HfS9SeSn4 in Cm, monoclinic by r2SCAN+D3(BJ) => volume 23 Å^3/atom
S3SeSnZr in P1, triclinic, In at the Sn position (5-fold site), on 1 of 4 sublattice sites by r2SCAN meta-GGA => density of electronic states g(E) within roughly 0.4 eV on either side of the Fermi level 0.309 states/eV per atom
hexagonal H3LaO3, (0001) surface plane, 3.8 Å slab by MS1 => E_vac − E_VBM 6.0 eV
SbScSeTe2 in C2/m, monoclinic by DFT-LDA => calculated smallest direct gap 0.830 eV